{"formula": "zinc blende AlN co-doped with 25% Be and 25% Zr on the cation sites", "case": "relaxed lattice parameters and positions (zero stress), one Al24Be12Zr12N48 SQS, no configurational averaging", "xc": "DFT (r2SCAN)", "remark": "not checked against measurements", "energy relative to the rock salt phase [meV per formula unit]": -114.5}